We ran HSE06 on a (001)-oriented surface of Zr₈La (space group No. 139) (thickness t = 9.0 Å) and found that its work function is 3.52 eV.

We ran r²SCAN on the (110) surface of MgCoAs (space group Pnma) (10.1 Å film) (remark: doubtful) and found that its work function is 3.97 eV.

When a (100)-oriented surface of B19 AuTi martensite (thickness t = 18.4 Å) is calculated with AM05 (remark: doubtful), the work function is 3.91 eV.

We ran vdW-DF3-opt1 on a (110)-oriented surface of In₃Hf₂Mg (space group No. 123) (thickness t = 4.4 Å) and found that its work function is 4.14 eV.